Simulation summary

Task: estimate the rVV10 result for a nanosheet of monoclinic In$_{2}$Sb$_{4}$Se$_{4}$Te$_{5}$ [Cm] (1 monolayer).
Answer: formation energy per atom -0.14 eV/atom

Q: What does r²SCAN give for hexagonal Mn$_{4}$AlC$_{2}$As [P-6m2] (remark: doubtful)?
A: The formation energy per atom is -0.14 eV/atom.

Task: estimate the LDA result for TiIrGe [Pnma] (remark: doubtful: it includes the strain energy of another functional's geometry).
Answer: formation energy per atom -0.76 eV/atom

Task: estimate the MACE-MPA-0 (machine-learned potential) result for MnRhCoGa [F-43m].
Answer: formation energy per atom -0.37 eV/atom